With transition-state theory on r2SCAN+rVV10, we obtain for the reaction Ru(tmm)(CO)3 → C7H5O3Ru* + H* (by C-H scission; Ru(tmm)(CO)3 = tricarbonyl(trimethylenemethane)ruthenium) at a full inhibitor layer of thiophene (bound by thiophene → C4H4S*; 2.5 per nm²) on Ru(0001) (clean surface) (in-plane cell area 1.57 nm², pressure of the gas 10 Pa) (remark: not checked against measurements; with estimated vibrations) a base-10 logarithm of the Arrhenius A factor for reaction from the adsorbed precursor state in s⁻¹ at 250 °C of 12.5 and a base-10 logarithm of the unimolecular rate constant from the adsorbed state in s⁻¹ at 250 °C of 2.4.
With scalar-relativistic r2SCAN, we obtain for a single gas-phase pair of neutral Be and Ir atoms (putative electronic ground state) an E_HOMO at R = 0.45 Å of -3.48 eV, an E_HOMO at R = 0.5 Å of -3.56 eV, an E_HOMO at R = 0.6 Å of -3.73 eV, an E_HOMO at R = 0.7 Å of -3.93 eV, an E_HOMO at R = 0.8 Å of -4.12 eV and an E_HOMO at R = 0.9 Å of -4.32 eV.
With r²SCAN, we obtain for Si-terminated CaF2-type CoSi2(100) with randomly deposited, annealed O at a coverage of 15.9 atoms nm⁻² (ensemble average over 2 supercells, each 113 Å² in surface area) (remark: not checked against measurements; the bare face reconstructs in this cell) a k∥-conserving fraction of electron reflection of 0.32 and an interband reflection probability of electrons of 0.51.
With optB88-vdW//rev-vdW-DF2, we obtain for H2O on the (111) surface of copper (remark: the same calculation in rev-vdW-DF2 missed its lab check) an adsorption energy E_ads (negative = bound) of -0.32 eV.
Calculations on Ir(cyclo[C(CH2)CHCHCHCH])(ads) on iridium (111) with RPBE//rev-vdW-DF2 (remark: the same calculation in rev-vdW-DF2 missed its lab check) yield a formation energy relative to Ir(s), CH4(g) and H2(g) of 7.58 eV.
Calculations on the intermediate in the aqueous cleavage of the B-F bond of [B(OH)2F-F]⁻ by water (helped by HF) (3 further explicit waters, etchant at 1 mol/L, dissociative path; at this point: with the bond broken and nothing in its place) with B3LYP-D4/C-PCM yield a distance between the central B and the leaving F of 3.871 Å.
With RPBE on rescaled rev-vdW-DF2 geometries, we obtain for one Ru-for-Si substitution 1.5 Å deep in IrSi(011) with Si termination (indexed with b < a < c) (remark: the same calculation in rev-vdW-DF2 missed its lab check on pure metals; a whole plane shifted sideways, so it may depend on the slab's size) a formation energy of substitutional Ru on the Si site (referenced to the elemental solids) of 2.68 eV.
With transition-state theory on HSE06-D3(BJ)//r2SCAN+rVV10 with a CCSD(T) cluster correction, we obtain for the reaction CH3* + H* → CH4(g) (recombinative desorption) at two neighbouring rebonded atoms at a step's foot (Si-CH3 and Ge-H) on otherwise Cl-passivated Si(001)-2×1 surface with rebonded SB steps (A = 4.73 nm² per surface cell) (remark: r2SCAN+rVV10 missed its lab check on barriers) a log₁₀ of the first-order rate constant for barrier crossing at 400 °C, in s⁻¹ of -8.1, a log₁₀ of the first-order rate constant for barrier crossing at 600 °C, in s⁻¹ of -3.2, a log₁₀ of the first-order rate constant for barrier crossing at 800 °C, in s⁻¹ of -0.1 and a log₁₀ of the first-order rate constant for barrier crossing at 1000 °C, in s⁻¹ of 2.1.
Calculations on an O atom (bonded to 1 Ga and 2 Zn; 3.12 Å from the defect) at an O vacancy (charge 0; the missing O was bonded to 2 Ga and 2 Zn; nearest metals Ga at 1.4 Å, Ga at 1.6 Å, Zn at 2.1 Å, Zn at 2.5 Å and Zn at 3.3 Å) in amorphous In-Ga-Zn oxide (In:Ga:Zn = 1:3:6) with HSE06 on r2SCAN geometries (remark: such values missed their lab check; a learned potential made the glass) yield a ¹⁷O QCC (C_Q) of 5.71 MHz.
Calculations on the aqueous SiH(SiH3)2-GeH3 + OH⁻ reaction (Si–Ge cleavage, SiGe cluster model) (adduct-free direct alternative to the lowest reaction path identified, at 1 M etchant with 3 more explicit waters) with ωB97M-V/SMD//B3LYP-D4 (remark: this method missed its lab check; ωB97M-V's barriers for Ge and SiGe are far above those from measured etch rates) yield an activation free energy at 25 °C (largest rise from the reactants or any earlier minimum) of 62.5 kJ/mol.
Calculations on Ta on In's site in InAl7N8 in Cm (an ordered alloy) with r2SCAN with HSE06 band edges (remark: such peaks were too low in GaN) yield an emission peak energy for radiative hole capture in charge state +1 of 2.72 eV.
With PBE0-D3(BJ)//ωB97X-D3(BJ), we obtain for the gas-phase ion-pair formation e⁻ + ZnCl(NEt2) → ZnCl⁻ + NEt2⁺ (rearranged) + e⁻ (remark: not checked against measurements) a thermochemical onset at 0 K of 5.92 eV.
Calculations on Si randomly substituted for Hf in hafnium monosilicide (HfSi) in Pnma (c = 6.2/100 per lattice site, or 12% relative to Hf sites only, static ions, directional average) with LDA + Kubo-Greenwood on PBEsol geometries (remark: not checked against measurements; spin-orbit coupling, which is left out, would probably raise it; many defects may have changed form on relaxing; not fully relaxed) yield a residual (zero-temperature) resistivity of 155 uOhm cm and a specific residual resistivity of the defects ρ0/c of 25 μΩ cm per % of sites.
Calculations on a B_{C}-N_{C} pair in 4H-carborundum in P63mc (4H polytype, charge 0, on the C site with 4 Si at 1.89 Å and the C site with 4 Si at 1.88 to 1.90 Å, atom: N with 4 Si at 1.88 to 1.95 Å, part of the defect) with r²SCAN yield a QTAIM atomic charge of N in the ground state of -2.30 e.
With ωB97M-V//ωB97X-D3(BJ), we obtain for gaseous Sc(OH)2 (name: dihydroxoscandium) a Sc 4s weight in the hole orbital created by vertical ionization of 62 %, a Sc 3d weight in the hole orbital created by vertical ionization of 24 %, a vacated-MO fraction outside the free atoms' occupied AO shells (vertical ionization) of 14 % and an RMS radius of the orbital vacated by vertical ionization of 1.8 Å.
Calculations on the product complex of the gas-phase ligand exchange ZrF4 + AlI3 → ZrF3I + AlFI2 (singlet) with ωB97X-D3(BJ) yield a Zr-F bond length (bond that breaks during the reaction) of 2.15 Å, a Zr–F Mayer BO (bond cleaved in the reaction) of 0.37, an Al-I bond length (bond that breaks during the reaction) of 4.58 Å, an Al–I Mayer BO (bond cleaved in the reaction) of 0.00, a Zr-I bond distance (bond that forms during the reaction) of 2.65 Å and a Mayer bond order for the zirconium–iodine bond established in the course of the reaction of 1.20.
With LDA, we obtain for Ruddlesden-Popper Sr2TiO4 with 2 La_Sr + 2 Sc_Ti in a supercell of 4 formula units (lowest arrangement found, stress-free, space group Pc, the ideal Ruddlesden-Popper cell's axes a ≤ b, single domain at 0 K and fixed strain) (remark: the same calculation in r2SCAN+rVV10 missed its lab check) a smallest eigenvalue of the static dielectric tensor of 19.1, a second-largest eigenvalue of the total (electronic + ionic) dielectric tensor of 26.0 and a largest principal static dielectric constant of 30.6.
Calculations on the reaction CF2Br(g) → CFBr(g) + F(g) with CCSD(T)//ωB97X-D3(BJ) (remark: not checked against measurements) yield a dissociation energy at 0 K of 3.93 eV.
With r2SCAN+rVV10, we obtain for one CO2 molecule in amorphous SiO2 of low density (at one cell's lowest site, centred 3.04 Å from the nearest atom of the undisturbed glass, closest contact O to O 2.95 Å, at rest) (remark: the glass is a bond-switching model) a net AIM charge on the molecule of -0.01 e, a longest intramolecular bond length of 1.171 Å, a maximum host-atom displacement of 0.13 Å and a glass deformation energy E_def of 0.01 eV.
With scalar-relativistic CCSD(T), we obtain for a single gas-phase pair of neutral Li and Ba atoms (zero of energy at infinitely separated atoms, lowest electronic state obtained) (remark: not checked against measurements) a potential energy of interaction with the atoms 0.35 Å apart of 971.3 eV, a potential energy of interaction with the atoms 0.4 Å apart of 707.2 eV, a potential energy of interaction with the atoms 0.45 Å apart of 531.1 eV, a potential energy of interaction with the atoms 0.6 Å apart of 246.1 eV, a potential energy of interaction with the atoms 0.7 Å apart of 153.6 eV and a potential energy of interaction with the atoms 0.8 Å apart of 100.3 eV.
With r²SCAN, we obtain for a Ga atom (bonded to 5 O; 3.32 Å from the defect) at an O vacancy (charge 0; the missing O was bonded to 3 In and 1 Ga; nearest metals Ga at 1.8 Å, In at 1.8 Å, In at 2.2 Å, In at 2.5 Å and Ga at 3.3 Å) in In-Ga-O in the amorphous phase (In:Ga at. ratio 1:1) (remark: such values missed their lab check; a learned potential made the glass) a ⁷¹Ga NMR quadrupolar coupling parameter C_Q of -19.2 MHz and an asymmetry ηQ of the quadrupole coupling tensor of 0.31.
With LDA, we obtain for polar orthorhombic (Pca21) Hf0.5Zr0.5O2 with Ga on 3.12% of the cation sites, Sc on 3.12% of the cation sites and compensating vacancies on 1.56% of the O sites (stress-free, one quasi-random Hf15Zr15GaScO63 cell, uniform polarization reversal through the tetragonal structure) (remark: the same calculation in r2SCAN+rVV10 missed its lab check; real films switch at far lower fields) an Ec (intrinsic, max. path slope, forward) of 9.9 MV/cm and an ideal coercive field from the steepest point of the switching energy profile, backward of 6.6 MV/cm.
Calculations on the reaction CN* → C* + N* on Mo/N-terminated β-Mo2N(001) with harmonic transition-state theory on r2SCAN+rVV10//rev-vdW-DF2 (remark: the same calculation in rev-vdW-DF2 missed its lab check on barriers; a lower path, on which other bonds change too, may exist) yield a log10 of the forward rate coefficient in s⁻¹ at 200 °C of -7.9, a log10 of the forward rate coefficient in s⁻¹ at 300 °C of -4.2, a log10 of the forward rate coefficient in s⁻¹ at 400 °C of -1.6 and a lg(k_rev/s⁻¹) at 300 °C, site-normalised, unit coverages of -12.2.
With HSE06, we obtain for a C_{B}-H_{i} pair in h-boron nitride in P63/mmc (at the measured lattice, charge 0, C3v symmetry, local vibrational mode: the only one, mainly a stretch of C-H) a harmonic vibrational wavenumber of 3146 1/cm.